Computed values

We ran r²SCAN+rVV10 on the etch step (*N)2(*NH)SiF + PF5(g) → (*N)2SiF2···*NH(PF4) (PF5 adding across the Si-N back bond (to *NH)) on β-Si3N4(0001) with 6.0 NH2 and 6.0 NH per nm² (1.50 nm² cell) (remark: other bonds change too; the saddle covers only a later part of the step; charges from the smooth valence density) and found that its partial charge (Bader) on the reacting silicon at the transition state is 3.15 e, its partial charge (Bader) on the reacting nitrogen at the transition state is -1.86 e, its partial charge (Bader) on the reacting phosphorus at the transition state is 3.73 e and its partial charge (Bader) on the reacting fluorine at the transition state is -0.85 e.
When Ta2Si (ditantalum silicide) (space group I4/mcm, No. 140) (off-stoichiometric, +0.2 at.% Si) is calculated with PBEsol + transition-state theory with r²SCAN vibrations (remark: the same calculation in r2SCAN missed its lab check on diffusion in compounds; a lower path may exist), the activation energy for net-transport (non-tracer) diffusion of whole formula units along the c axis at 300 °C is 4.59 eV, the log10[Df.u. (cm² s⁻¹)] for net mass transport, not tracer diffusion, at 100 °C, ∥ c is -66.2, the log10[Df.u. (cm² s⁻¹)] for net mass transport, not tracer diffusion, at 300 °C, ∥ c is -44.7 and the log10[Df.u. (cm² s⁻¹)] for net mass transport, not tracer diffusion, at 400 °C, ∥ c is -38.7.
We ran RPBE on interstitial O at the coincidence interface of RhAl(110) with O-terminated α-quartz SiO2(0001) (one solute atom per 1.25 nm², matched at 10:6 surface cells, rotated by 0°, SiO2 strained by 0.9% and -1.1%) (remark: not checked against measurements; an idealized interface, with no sites tried inside the SiO2; the partner has distorted) and found that its most negative segregation energy from an interstitial site in bulk RhAl (negative if segregation is favoured) is -2.45 eV.
When a surface Ru atom (bonded to 9 Ru, and to O of the adsorbate; 1.2 Å below the adsorbate-free surface's top heavy atom) beside intact adsorbed HCOOH on Ru(0001), with a quarter layer of O in hcp hollows (2×2) (coverage 0.99 per nm²) is calculated with r²SCAN on r²SCAN+rVV10 geometries, the ground-state Bader charge of Ru is 0.17 e and the Ru Bader charge (core-hole state, incl. hole charge) is -0.12 e.
We ran PBEsol on r²SCAN geometries on the intrinsic stacking fault on (111) in a random zinc-blende Cd0.5Zn0.5Te alloy (without segregation) (remark: the same calculation in r2SCAN missed its lab check) and found that its stacking-fault energy γSF is 14.2 mJ/m².
When a Hf atom (bonded to 4 N, and to 2 O of the surface) of intact adsorbed Hf(NMe2)4 on monoclinic HfO2(-111) hydroxylated to 2.3 bridged and 2.3 terminal OH groups/nm² (adsorption density 0.76 nm⁻²) is calculated with r²SCAN ΔSCF on r²SCAN+rVV10 geometries (remark: not checked against measurements; at best metastable, as a reacted form is lower; less sure for a transition metal in a compound), the Hf 4f7/2 chemical shift ΔEB relative to Hf with 4 N nearest neighbours in Hf(NMe2)4 vapour is 0.75 eV, the initial-state part of the Hf 4f7/2 shift (relative to Hf bonded to 4 N in gaseous Hf(NMe2)4) is 1.78 eV and the final-state (screening) part of the Hf 4f7/2 shift (relative to Hf bonded to 4 N in gaseous Hf(NMe2)4) is -1.03 eV.
We ran PBEsol on the band of the bend of OH bonded to Si (the 3rd highest in wavenumber of 3 such; 2 modes per cell) at the reacting site after the step Hf-O-H* + ZrCl4 → Hf-O-ZrCl3* + HCl (earlier: HfCl4 binds at O-H and loses Cl as HCl, then H2O replaces the grafted group's Cl with OH, releasing HCl (three times)) on α-cristobalite SiO2(101) with 4.9 single silanols per nm² (1.6 nm² cell) (remark: not checked against measurements; the product may have lower forms; less sure, as it couples to atoms that were held; rough, from few k-points) and found that its total in-plane IR intensity per cell (both components added) is 52 km/mol.
When Al(CH3CH(CH2)CH3) adsorbed on Al-terminated Al3Ti(110) is calculated with rev-vdW-DF2 (remark: this method missed its lab check), the formation energy with Al(s), CH4(g) and H2(g) as reference states is 1.78 eV.
We ran optB88-vdW//rev-vdW-DF2 on surface decomposition of CH3NH2* to CH2NH2* + H* on the Si termination of CoSi2(111) (remark: the same calculation in rev-vdW-DF2 missed its lab check) and found that its transition-state energy relative to the adsorbed reactant is 1.56 eV and its ETS relative to the gas-phase reactant is 0.42 eV.
When an orthorhombic (Pca2_1) Hf0.5Zr0.5O2(001) ferroelectric capacitor with Mo(110) electrodes at zero bias (film thickness 8 cation layers, ordered cations, bcc Mo constrained to the film's in-plane lattice, abrupt junctions, one domain, P vs. cubic fluorite, N inserted at the top interface at 1/2 per cation of the last plane) is calculated with PBEsol with a finer k-mesh on r²SCAN+rVV10 geometries (remark: not checked against measurements), the energy difference between polarization states (up minus down) is -0.17 J m-2.
We ran DD-RSH-CAM on a Ru dopant on a Si site in Si2ON2 (disilicon dinitride oxide) (space group Cmc2_1, No. 36) (remark: less sure for a partly filled d or f shell; the host's gap may be too wide) and found that its transition level ε(+1/0) measured from the VBM is 2.09 eV, its transition level ε(+1/0) measured down from the CBM is 6.01 eV, its transition level ε(0/-1) measured from the VBM is 4.30 eV, its transition level ε(0/-1) measured down from the CBM is 3.81 eV, its transition level ε(-1/-2) measured from the VBM is 5.98 eV and its transition level ε(-1/-2) measured down from the CBM is 2.13 eV.
When the aqueous cleavage of the Mo-O bond of MoO2(OH)-OMoO2OH (a cluster model of MoO3) by NH2OH (by its O) (3 further explicit waters, etchant at 1 mol/L, a path on which the metal first binds the new group) is calculated with LC-ωPBE-D3(BJ)/SMD//B3LYP-D4 (remark: this method missed its lab check; rough, as its top isn't a saddle; the metal has fewer neighbors than in many solids, so may react far more easily than its film; the metal may hold too few waters; ωB97M-V's barriers on metals are below measured ones; forms with a further bridge, which can be much lower, were left out), the Gibbs free energy barrier at 25 °C (largest rise from the reactants or any preceding minimum) is 44.7 kJ/mol and the decadic logarithm of the Eyring–Polanyi rate per bond in s⁻¹ at 25 °C with etchant at 1 mol dm⁻³ is 5.0.
When a 5-layer stack of WSe2 in AbA CaC BcB CaC AcA stacking (sites labeled bottom to top, uppercase for anions and lowercase for cations) is calculated with r²SCAN+rVV10 (remark: not checked against measurements), the layer-layer binding energy per vdW interface is 22.04 meV/Å², the change in electrostatic potential from the bottom vacuum to the top vacuum is 48.0 mV and the P_2D (out of plane, positive upward) is 0.425 pC/m.
We ran rev-vdW-DF2 on r²SCAN+rVV10 geometries on the reaction Si-H + H2O → Si-OH + H2 of one molecule with one Si-H bond in hydrogenated amorphous silicon, with 10% H (modelled as H12Si108) (at one 1.5 Å bond picked for a low transition state, with the attacked Si bonded to H at 1.50, Si at 2.30, Si at 2.32 and Si at 2.32 Å, and the leaving H to 1 Si) (remark: not checked against measurements; a learned potential made the glass; some cells of the glass have a lower form) and found that its pre-reactive complex energy relative to the separated reactants (free molecule and empty glass) is -0.48 eV.
When the aqueous cleavage of the Hf-O bond of Hf(OH)3-OHf(OH)3 (a cluster model of HfO2) by OH⁻ (3 further explicit waters, etchant at 1 mol/L, hydrolysis) is calculated with ωB97M-V/SMD//B3LYP-D4 (remark: this method missed its lab check; includes the metal's uptake of water; the metal may hold too few waters; forms with a further bridge, which can be much lower, were left out), the electronic energy of the pre-reaction complex with respect to the separated reactants is -229.7 kJ/mol, the ΔE_elec(TS, Hf–O cleavage) vs. separated reactants is -178.5 kJ/mol and the ΔE_elec of the product complex vs. separated reactants is -174.3 kJ/mol.
We ran PBEsol on r²SCAN+rVV10 geometries on a vacancy of Al paired with O in place of N at the 180° domain wall on (10-10) in wurtzite AlN (the zigzag inversion boundary IDB*, charge -2, defect at (0.333, 0.667, 0) and (-0.333, 0.333, 0) of the non-polar parent's cell, one defect per 93 Å² of wall, wall moving held flat) (remark: not checked against measurements) and found that its pristine-wall migration barrier for the same area of wall is 2.868 eV.
When the aqueous equilibrium [Bi(H2O)8]³⁺ + NH2OH ⇌ [Bi(NH2OH)(H2O)7]³⁺ + H2O (ligand, in any protonation state: hydroxylamine) is calculated with r²SCAN-D4/SMD//B3LYP-D4 with 12 explicit outer waters (remark: the same calculation in ωB97M-V/SMD missed its lab check; the method's mean absolute error on like measurements is 1.9 log units), the log10 of the complex formation constant at 25 °C is 4.8.
When ZrB12 (space group Fm-3m) (r2SCAN structure) is calculated with r²SCAN with spin–orbit coupling + Boltzmann transport with a constant relaxation time (remark: the same calculation in r2SCAN missed its lab check on Hall coefficients for a constant mean free path), the ordinary Hall coefficient R0 in the weak-field limit at 295 K (negative for electron-like carriers) is -2.43 ×10⁻¹⁰ m³/C.
When a Cu dopant on a Si site in 4H-silicon carbide (space group P6_3mc, No. 186) (4H phase, S = 1/2 center at the Si h site, net charge -2 e, local symmetry close to Cs) is calculated with HSE06, the sum of C atomic spin populations is 0.48 electrons, the sum of Cu atomic spin populations is 0.47 electrons and the sum of Si atomic spin populations is 0.05 electrons.
We ran optB86b-vdW on r²SCAN geometries on dissolved Zn in HfN (space group Fm-3m) (rich limits set by the pure elements or spontaneous vacancies, ignoring other compounds) (remark: not checked against measurements) and found that its activation energy for interstitial diffusion at equilibrium under Hf-rich conditions, referenced to the most stable site is 7.75 eV and its activation energy for interstitial diffusion at equilibrium under N-rich conditions, referenced to the most stable site is 9.41 eV.
We ran rev-vdW-DF2//r²SCAN+rVV10 on OH-terminated a-InGaZnO4 with 6.9 HF/nm² adsorbed (rearranged structure) (1.16 nm² surface cell) (remark: a rebuilt layer, which a real surface needn't reach; one patch of a glass that a learned potential made) and found that its surface-modification-induced change in vacuum level relative to the electrostatic potential at the slab center is 0.48 eV.
When gaseous GaMe(OSiH3) (name: methyl(siloxo)gallium) is calculated with ωB97M-V//ωB97X-D3(BJ), the Ga 4s contribution to the orbital from which the electron is removed in vertical ionisation is 31 %, the Ga 4p contribution to the orbital from which the electron is removed in vertical ionisation is 27 %, the C 2p contribution to the orbital from which the electron is removed in vertical ionisation is 18 %, the O 2p contribution to the orbital from which the electron is removed in vertical ionisation is 10 %, the hole-orbital weight outside the occupied free-atom shells (vertical ionization) is 7 % and the root-mean-square orbital radius r_rms of the electron removed by vertical ionization is 1.8 Å.
We ran DLPNO-CCSD(T)/CBS//B3LYP-D4 plus ωB97M-V/SMD solvation with no outer waters and a literature proton hydration energy on H⁺ dissociation from C2H6NO2⁺ (the conjugate acid of C2H5NO2) in aqueous medium (ligand, in any protonation state: acetohydroxamate) (remark: the same calculation in ωB97M-V/SMD missed its lab check; the method's mean absolute error on like measurements is 3.2 log units) and found that its negative base-10 logarithm of the acid dissociation constant at 25 °C is -5.1.
We ran HSE06 on N on Si's site in diamond cubic Si (space group Fd-3m) (charge 0, spin 1/2, about C3v symmetry) and found that its sum of N atomic spin populations is 0.07 electrons and its sum of Si atomic spin populations is 0.93 electrons.